Ce2YO3 (P-3m1), Lu-on-Y substitution, on 1 of 4 sublattice sites; PBEsol; lattice constant a 3.407 Å; lattice constant c 8.536 Å; mean distance from the doped site to its 6 nearest neighbours 2.282 Å; change in volume per atom -0.560 %
Sn4S3Se (Imm2), Bi-on-Sn substitution (next to 5 S), on 1 of 12 sublattice sites; rev-vdW-DF2; lattice constant a 4.146 Å; lattice constant b 8.236 Å; lattice constant c 11.66 Å; mean distance from the doped site to its 5 nearest neighbours 2.837 Å; change in volume per atom 0.146 %
VMoN2 (P-6m2); PBEsol; lattice constant a 2.827 Å; lattice constant c 5.244 Å; density 8.002 g/cm³; mean distance to the nearest neighbour 2.082 Å; shortest distance between two atoms 2.070 Å
YPtGa3 (I-4m2); r²SCAN; lattice constant a 4.093 Å; lattice constant c 10.81 Å
CrP, (100)-cut slab, thickness: approx. 8 Å; PBEsol; lattice constant a 3.018 Å; lattice constant b 5.890 Å; mean distance to the nearest neighbour 2.288 Å; height between the outermost atoms 7.032 Å
HfZrTi2N4 (P-1); r²SCAN; lattice constant a 3.124 Å; lattice constant b 5.367 Å; lattice constant c 5.420 Å
HfPtSi (Pnma), Co substituting for Pt, 1 in 8; PBE; lattice constant a 6.569 Å; lattice constant b 3.888 Å; lattice constant c 7.527 Å; mean distance from the doped site to its 4 nearest neighbours 2.397 Å; change in volume per atom -1.292 %
zircon-type LaPO4, N-on-O substitution, on 1 of 24 sublattice sites; PBE; lattice constant a 7.321 Å; lattice constant c 6.349 Å; mean distance from the doped site to its nearest neighbour 1.639 Å; change in volume per atom 0.610 %
β-HgS; PBEsol; lattice constant a 5.889 Å; density 7.567 g/cm³; mean distance to the nearest neighbour 2.550 Å; shortest distance between two atoms 2.550 Å; vs measured: a = 5.85 Å (zincblende, 300 K), density 7.7 g/cm³ (metacinnabar (α', cubic))
rock-salt RbH, Na-on-Rb substitution, on 1 of 27 sublattice sites; r²SCAN; lattice constant a 5.966 Å; mean distance from the doped site to its 6 nearest neighbours 2.760 Å; change in volume per atom -1.822 %
Pt5S3Se7 (P3m1), Br substituting for Se (site 5 of 7), 4.76% Br; rev-vdW-DF2; lattice constant a 3.721 Å; lattice constant c 25.09 Å; mean distance from the doped site to its 3 nearest neighbours 2.676 Å; change in volume per atom 1.125 %
Cd2SSe (R3m); PBE; lattice constant a 4.287 Å; lattice constant c 21.04 Å